According to r2SCAN+rVV10, the TiO<sub>2</sub>-terminated (001) face of tetragonal SrTiO<sub>3</sub>, bare to begin with, after each of 5.0 O per nm² is replaced by 2 F (periodic surface cell, 1.21 nm² in area) (remark: a rebuilt layer, which a real surface needn't reach; the slab may be too thin) has an average Bader charge before modification on lifted surface Sr bonded to 8 added F of 1.62 e and an average Bader charge after modification on lifted surface Sr bonded to 8 added F of 1.75 e.